Computed values

r²SCAN run on InNiLa3 in C2/m finished: average net Bader charge per La atom = 0.96 e, average net Bader charge per Ni atom = -1.44 e, average net Bader charge per In atom = -1.45 e
r2SCAN+rVV10 run on CuSnSbSe3 in P21/m finished: average net Bader charge per Cu atom = 0.33 e, average net Bader charge per Sn atom = 0.94 e, average net Bader charge per Sb atom = 1.01 e, average net Bader charge per Se atom = -0.76 e